Within r2SCAN-L, a (11-20)-oriented surface of trigonal TlPtAsO6 (P312) (film thickness 10.2 Å) (remark: doubtful: it includes the strain energy of another functional's geometry) is found to have a surface formation energy of 1.34 J m-2. The (110) surface of MnNi2Al3 (P4/mmm) (4.0 Å film) was studied in PBEsol+SOC, where its surface formation energy equals 1.94 J m-2. Within PBEsol, a (111)-oriented surface of cubic yttrium nickel boride (Y2Ni6B) (Fm-3m) (film thickness 8.9 Å) is found to have a surface formation energy of 1.49 J m-2. A (110)-oriented surface of tetragonal HfTiMoNi intermetallic (P4mm) (film thickness 11.2 Å) was studied in PBEsol, where its surface formation energy equals 2.30 J m-2. Within r2SCAN, a (110)-oriented surface of tetragonal Hf4CN3 (P4/mmm) (film thickness 9.1 Å) is found to have a surface formation energy of 1.67 J m-2. Within r2SCAN, a (110)-oriented surface of tetragonal IrCoPtAl intermetallic (P4mm) (film thickness 5.9 Å) is found to have a surface formation energy of 2.09 J m-2. Within HSE06, the (010) surface of Au4CuGa (Cmmm) (10.9 Å film) (remark: doubtful: it includes the strain energy of another functional's geometry) is found to have a surface formation energy of 0.83 J m-2. A (010)-oriented surface of orthorhombic lanthanum ruthenium iron silicide (La2RuFeSi4) (Amm2) (film thickness 8.4 Å) was studied in r2SCAN (remark: doubtful), where its surface formation energy equals 1.52 J m-2. A (11-20)-oriented surface of trigonal Ru2CoAg intermetallic (P3m1) (film thickness 4.0 Å) was studied in r2SCAN (remark: doubtful), where its surface formation energy equals 2.24 J m-2. Within HSE06, a (10-10)-oriented surface of hexagonal MgCu2 intermetallic (P6_3/mmc) (film thickness 8.5 Å) (remark: doubtful: it includes the strain energy of another functional's geometry) is found to have a surface formation energy of 1.18 J m-2. Within vdW-DF-C09, the (10-10) surface of Mg3La3IrPd2 (P-62m) (19.4 Å film) (remark: doubtful: it includes the strain energy of another functional's geometry) is found to have a surface formation energy of 1.33 J m-2. Within vdW-DF3-opt2, a (110)-oriented surface of orthorhombic Nb2W2Mo intermetallic (Fmm2) (film thickness 9.1 Å) (remark: doubtful: it includes the strain energy of another functional's geometry) is found to have a surface formation energy of 3.22 J m-2. A (010)-oriented surface of monoclinic Ag2CdGeSe3Te (Cm) (film thickness 8.4 Å) was studied in PET-OMAD-S (machine-learned potential), where its surface formation energy equals 0.34 J m-2. Within HSE06, a (0001)-oriented surface of hexagonal GdCd3 intermetallic (P6_3/mmc) (film thickness 4.9 Å) (remark: doubtful: it includes the strain energy of another functional's geometry) is found to have a surface formation energy of 0.77 J m-2. The (11-20) surface of Mg2Cd3SSe4 (R3m) (6.3 Å film) was studied in HISS (remark: doubtful: it includes the strain energy of another functional's geometry), where its surface formation energy equals 0.46 J m-2. Within PET-OMAD-S (machine-learned potential), a (110)-oriented surface of tetragonal Sc2ZrPd3 intermetallic (P4/mmm) (film thickness 9.1 Å) is found to have a surface formation energy of 1.23 J m-2. Within r2SCAN, a (010)-oriented surface of monoclinic barium lanthanum oxide (Ba3LaO4) (C2/m) (film thickness 5.7 Å) is found to have a surface formation energy of 0.88 J m-2. A (010)-oriented surface of orthorhombic gadolinium silicide (GdSi) (Pnma) (film thickness 5.8 Å) was studied in SevenNet-l3i5 (machine-learned potential), where its surface formation energy equals 1.02 J m-2. Within vdW-DF-cx, a (010)-oriented surface of monoclinic niobium tungsten palladium silicide (NbWPd2Si2) (P2_1/m) (film thickness 7.4 Å) (remark: doubtful: it includes the strain energy of another functional's geometry) is found to have a surface formation energy of 2.67 J m-2. A (100)-oriented surface of tetragonal barium cadmium bismuth fluoride (BaCdBiF) (P4/nmm) (film thickness 9.3 Å) was studied in rev-vdW-DF2 (remark: doubtful: it includes the strain energy of another functional's geometry), where its surface formation energy equals 0.58 J m-2. A (111)-oriented surface of cubic palladium phosphide (Pd2P) (Fm-3m) (film thickness 9.8 Å) was studied in AM05 (remark: doubtful: it includes the strain energy of another functional's geometry), where its surface formation energy equals 0.90 J m-2. The (100) surface of YFe2GeP (I4mm) (5.8 Å film) was studied in SOGGA (remark: doubtful: it includes the strain energy of another functional's geometry), where its surface formation energy equals 2.43 J m-2. Within vdW-DF3-opt1, a (100)-oriented surface of monoclinic BaSF (C2/m) (film thickness 8.8 Å) (remark: doubtful: it includes the strain energy of another functional's geometry) is found to have a surface formation energy of 0.80 J m-2. A (100)-oriented surface of tetragonal sodium magnesium tin selenide (Na2MgSnSe4) (I-4) (film thickness 17.2 Å) was studied in LDA (remark: doubtful: it includes the strain energy of another functional's geometry), where its surface formation energy equals 0.44 J m-2.